First-principles data

crystal & theory & result \\
\hline
interface of PbTiO$_{3}$ with KNbO$_{3}$, pseudomorphic on PbTiO$_{3}$(001) & a dielectric-dependent hybrid + SOC & valence band offset (PbTiO$_{3}$ relative to KNbO$_{3}$) 1.025 eV; theoretical bandgap of PbTiO$_{3}$ 2.467 eV; theoretical bandgap of KNbO$_{3}$ 2.958 eV \\
R-3c MgCO3(10-14) on C2/m ZnV2O6(10-1) & r2SCAN+rVV10 with HSE06 band edges & valence band offset (MgCO$_{3}$ relative to ZnV$_{2}$O$_{6}$) -0.21 eV; conduction band offset (MgCO$_{3}$ relative to ZnV$_{2}$O$_{6}$) 3.35 eV \\
Ba$_{3}$In$_{2}$O$_{6}$(001) [I4/mmm] deposited on PbTiO$_{3}$(210) [P4mm] & r2SCAN+rVV10 with HSE06 band edges & valence band offset (Ba$_{3}$In$_{2}$O$_{6}$ relative to PbTiO$_{3}$) -0.53 eV; conduction band offset (Ba$_{3}$In$_{2}$O$_{6}$ relative to PbTiO$_{3}$) -1.28 eV \\
YCu$_{5}$(0001) [P6/mmm]/InGaAs$_{2}$(001) [P$\bar{4}$m2] [zincblende (100)] junction & r2SCAN+rVV10 & smallest cross-interface atomic separation 2.34 Å; interfacial dipole -0.50 eV \\